First-principles data

We ran HSE06 on Mn_Rh in tetragonal PtRh2Ir in P4/mmm (on 1 of 16 sublattice sites) (remark: doubtful: it includes the strain energy of another functional's geometry) and found that its ΔE_sub is -1.31 eV.

When C_N (next to 6 Nb) in hexagonal Nb2TiN3 in P-6m2 (on 1 of 12 sublattice sites) is calculated with PET-OMat-S (machine-learned potential), the ΔE_sub is 1.70 eV.

When Ir_Nb (6-fold site) in tetragonal Nb3Si2 in P4/mbm (on 1 of 18 sublattice sites) is calculated with GAM (remark: doubtful: it includes the strain energy of another functional's geometry), the ΔE_sub is 1.56 eV.

We ran LDA on Y_Pd in cubic Pd3V in Pm-3m (on 1 of 24 sublattice sites) (remark: doubtful: it includes the strain energy of another functional's geometry) and found that its ΔE_sub is 0.51 eV.

We ran vdW-DF3-opt2 on Pb substituting for Sn in SnGe4SSe4 in R3m (1 in 4) (remark: doubtful: it includes the strain energy of another functional's geometry) and found that its ΔE_sub is -0.11 eV.

When Au_Ag (11-fold site) in hexagonal Al4Ag6Y in P-6m2 (on 1 of 18 sublattice sites) is calculated with rev-vdW-DF2 (remark: doubtful: it includes the strain energy of another functional's geometry), the ΔE_sub is -0.75 eV.

When Bi_Se (site 4 of 5) in monoclinic Hf4S2Se5Te in Pm (on 1 of 20 sublattice sites) is calculated with rVV10, the ΔE_sub is 2.71 eV.

We ran r2SCAN+rVV10 on I_Se (next to 3 Hf) in trigonal ZrHf2S4Se2 in P3m1 (on 1 of 8 sublattice sites) (remark: doubtful: it includes the strain energy of another functional's geometry) and found that its ΔE_sub is 0.57 eV.